Computed values

[vdW-DF-cx] BaPdH2 (R-3m, rhombohedral): B0 = 30 GPa
[r2SCAN meta-GGA] W2GeP (P4mm): volume per atom = 14.5 Å³ per atom
[HSE06 hybrid DFT] In5PAs2Sb2 (Imm2), +2.4% shear strain between [100] and [001]: calculated band gap = 0.28 eV
[OFR2] ZrRuCu2 (P4/mmm, tetragonal): density of states within about 0.2 eV of the Fermi energy = 0.211 states/eV per atom, average Fermi velocity = 4.284 10⁵ m/s
[MACE-MPA-0 (machine-learned potential)] HgMg3STe3 (C2, monoclinic), cell parameters taken from HgMn3STe3 (remark: doubtful): highest phonon frequency at q = 0 for the cell used in the calculation = 317.9 cm-1
[HISS] HgZn4S2Te3 (R3m, rhombohedral): calculated band gap = 0.56 eV
[HSE06 hybrid DFT] Ag2ZnI4 (silver zinc iodide) (I-4, tetragonal): calculated Eg (direct) = 3.159 eV, hole effective mass mh* harmonically averaged over directions = 0.605 m_e, G_VRH = 6.51 GPa, Hill-averaged Young's modulus = 16.75 GPa, elastic modulus C11 = 19.91 GPa, elastic modulus C12 = 12.67 GPa
[DFT (PBEsol)] Ta2Ru3In (P4/mmm): E_f = -0.32 eV atom⁻¹
[MGGAC] B3GaSb4 (P3m1, trigonal): density of states within about 0.2 eV of the Fermi energy = 0.082 states/eV per atom
[GW (G₀W₀@HSE06)] Cs2AgTlF6 (Fm-3m): calculated band gap = 3.72 eV
[SevenNet-0 (machine-learned potential)] Ti2CuPdAl2 (C2/m, monoclinic), cell parameters taken from Zr2CuPdAl2 (remark: without LO-TO splitting): highest Γ-point phonon frequency = 385 cm-1
[r2SCAN meta-GGA] CaBeGe (F-43m, cubic): D_calc = 3.201 g/cc, average nearest-neighbor distance = 2.737 angstrom, unit-cell edge length a = 6.321 angstrom, Be-site bond length averaged over the 4 nearest neighbours = 2.737 angstrom
[DFT (PBEsol)] CoIr3Sb4Te4 (R3, rhombohedral): B0 = 130 GPa
[SevenNet-l3i5 (machine-learned potential)] K2RbErI6 (R3, rhombohedral): E_f = -1.58 eV atom⁻¹
[PET-OMAD-S (machine-learned potential)] TiRuNiAl (F-43m, cubic): G_VRH = 38.07 GPa, Hill-averaged Young's modulus = 107.0 GPa, elastic modulus C11 = 196.6 GPa, elastic modulus C12 = 185.2 GPa, elastic modulus C44 = 101.4 GPa, Poisson's ratio (Voigt–Reuss–Hill average) = 0.406
[r2SCAN meta-GGA] ordered PbS0.8Te0.2 (C2/m, monoclinic): unit-cell edge length a = 14.23 angstrom, length of lattice vector b = 4.302 angstrom, c = 10.58 angstrom, D_calc = 7.610 g/cc, average nearest-neighbor distance = 2.967 angstrom, conventional unit-cell parameter β = 119.5 degrees